DFT results

HfVZn (space group P4/nmm) was studied in PET-OMat-S (machine-learned potential) (remark: doubtful: the cell is unstable against strain in DFT), where its elastic stiffness c11 equals 111.0 GPa, its elastic stiffness c12 equals 141.3 GPa, its elastic stiffness c13 equals 94.91 GPa, its elastic stiffness c33 equals 201.0 GPa and its elastic stiffness c44 equals 57.57 GPa.
Within PET-OMat-S (machine-learned potential), Cu2GaPSe4 (space group I-42m) (remark: doubtful: the cell is unstable against strain in DFT) is found to have an elastic stiffness c11 of 79.77 GPa, an elastic stiffness c12 of 55.46 GPa, an elastic stiffness c13 of 50.52 GPa, an elastic stiffness c33 of 55.76 GPa and an elastic stiffness c44 of -65.35 GPa.
Within DFT (PBEsol), LiICl2 (space group P6_3/mmc) (remark: doubtful: the cell is unstable against strain in DFT) is found to have an elastic stiffness c11 of 26.63 GPa, an elastic stiffness c12 of 10.16 GPa, an elastic stiffness c13 of 13.17 GPa, an elastic stiffness c33 of 99.02 GPa and an elastic stiffness c44 of -5.67 GPa.
CsCl-type TlY (space group Pm-3m) was studied in PET-OMAD-S (machine-learned potential), where its elastic stiffness c11 equals 55.06 GPa, its elastic stiffness c12 equals 58.41 GPa and its elastic stiffness c44 equals 38.15 GPa.
Within SevenNet-0 (machine-learned potential), PtCuAgSb (space group F-43m) (remark: doubtful: the cell is unstable against strain in DFT) is found to have an elastic stiffness c11 of 104.6 GPa, an elastic stiffness c12 of 125.1 GPa and an elastic stiffness c44 of 17.50 GPa.
Within DFT (PBEsol), SiPtO4 (space group I4_1md) (remark: doubtful: the cell is unstable against strain in DFT) is found to have an elastic stiffness c11 of 524.0 GPa, an elastic stiffness c12 of 56.20 GPa, an elastic stiffness c13 of 164.6 GPa, an elastic stiffness c33 of 683.3 GPa and an elastic stiffness c44 of 140.8 GPa.
the zirconium indium nitride Zr3InN (space group Pm-3m) was studied in vdW-DF-cx, where its elastic stiffness c11 equals 136.8 GPa, its elastic stiffness c12 equals 148.1 GPa and its elastic stiffness c44 equals 17.02 GPa.
the hafnium molybdenum nickel silicide HfMoNiSi2 (space group I-4m2) was studied in GAM (remark: doubtful: the cell is unstable against strain in DFT), where its elastic stiffness c11 equals 223.9 GPa, its elastic stiffness c12 equals 242.5 GPa, its elastic stiffness c13 equals 151.6 GPa, its elastic stiffness c33 equals 376.4 GPa and its elastic stiffness c44 equals 108.7 GPa.
SnInSeS (space group R3m) was studied in SevenNet-0 (machine-learned potential), where its elastic stiffness c11 equals 38.02 GPa, its elastic stiffness c12 equals 16.74 GPa, its elastic stiffness c13 equals 5.94 GPa, its elastic stiffness c33 equals 13.77 GPa and its elastic stiffness c44 equals -14.40 GPa.
Within DFT (PBEsol), InB5P4As2 (space group P3m1) (remark: doubtful: the cell is unstable against strain in DFT) is found to have an elastic stiffness c11 of 273.2 GPa, an elastic stiffness c12 of 61.34 GPa, an elastic stiffness c13 of 14.83 GPa, an elastic stiffness c33 of 73.12 GPa and an elastic stiffness c44 of -15.86 GPa.
the zirconium nickel arsenide ZrNi2As2 (space group I4/mmm) was studied in MACE-MPA-0 (machine-learned potential) (remark: doubtful: it relaxed to a cell whose proportions differ from the given one's by over 8%), where its elastic stiffness c11 equals 173.7 GPa, its elastic stiffness c12 equals 109.7 GPa, its elastic stiffness c13 equals 134.9 GPa, its elastic stiffness c33 equals 204.7 GPa and its elastic stiffness c44 equals -53.23 GPa.
Within DFT (PBEsol), Mn2Bi (space group P4/nmm) (remark: not the ground state; doubtful: the run may have ended in a false, metastable or unconverged electronic or spin state) is found to have an elastic stiffness c11 of 104.2 GPa, an elastic stiffness c12 of 55.86 GPa, an elastic stiffness c13 of -28.32 GPa and an elastic stiffness c33 of -275.2 GPa.
Within EAM (force field), Pd2CuAl3 intermetallic (space group P-3m1) is found to have an elastic stiffness c11 of 94.78 GPa, an elastic stiffness c12 of 66.87 GPa, an elastic stiffness c13 of 49.63 GPa, an elastic stiffness c33 of 139.3 GPa and an elastic stiffness c44 of -5.04 GPa.
Within DFT (PBEsol), the cesium copper iodide CsCuI2 (space group P4/nmm) is found to have an elastic stiffness c11 of 25.63 GPa, an elastic stiffness c12 of 29.40 GPa, an elastic stiffness c13 of 5.52 GPa, an elastic stiffness c33 of 29.40 GPa and an elastic stiffness c44 of 2.14 GPa.
Within PET-OMat-S (machine-learned potential), LaIrSb (space group P63/mmc) is found to have an elastic stiffness c11 of 150.4 GPa, an elastic stiffness c12 of 157.8 GPa, an elastic stiffness c13 of 61.12 GPa, an elastic stiffness c33 of 77.12 GPa and an elastic stiffness c44 of 25.21 GPa.
the lanthanum zirconium nitride La3Zr2N4 (space group P-3m1) was studied in PET-OMAD-S (machine-learned potential), where its elastic stiffness c11 equals 195.6 GPa, its elastic stiffness c12 equals 57.47 GPa, its elastic stiffness c13 equals -3.40 GPa, its elastic stiffness c33 equals -9.91 GPa and its elastic stiffness c44 equals -1.95 GPa.